Task: estimate the r2SCAN+rVV10 result for BaSrAu4 in Immm.
Answer: DOS within ~0.2 eV of EF 0.284 states/eV per atom

Q: What does HSEsol give for Ti2Sn in P-62m?
A: The DOS within ~0.2 eV of EF is 0.852 states/eV per atom.

Task: estimate the PBEsol result for MnPb in P213.
Answer: DOS within ~0.2 eV of EF 0.916 states/eV per atom, spin polarization near EF -47.45 % and max. atomic spin moment ms 3.286 Bohr magnetons

Q: What does PBEsol give for CuTe2S in Cm (on the lattice of AgTe2S)?
A: The DOS within ~0.2 eV of EF is 0.387 states/eV per atom, the ⟨vF⟩ is 4.717 10⁵ m/s, the intraband plasma frequency ωp (isotropic average) is 3.294 eV and the directionally averaged resistivity–mean free path product is 24.98 10⁻¹⁶ Ω m².